a-InGaZnO₄, O atom (bonded to 3 In and 1 Ga; 2.95 Å from the defect) at an O vacancy (charge 0; the missing O was bonded to 1 In and 3 Ga; nearest metals Ga at 1.8 Å, Ga at 2.3 Å, Ga at 2.3 Å, In at 2.4 Å and Ga at 3.6 Å) by r2SCAN meta-GGA (remark: such values missed their lab check; a learned potential made the glass; it may ionize in a larger cell; the sign means little, as η is near 1) => ¹⁷O C_Q 2.66 MHz, asymmetry ηQ of the quadrupole coupling tensor 0.99